HSE06 (relaxed in HSE06) gives H interstitial in amorphous InGaZnO4 (structure 3, 168 atoms per cell) (remark: a learned potential made the glass; not checked against measurements; the RPA puts such levels lower in energy) a position of the (+1/-1) defect level below the bottom of the conduction band (energetically most favourable site for each charge, hydride centres only at -1) of -0.89 eV and a CTL (+1/-1) depth from the CBM, most stable site at each charge of -0.48 eV.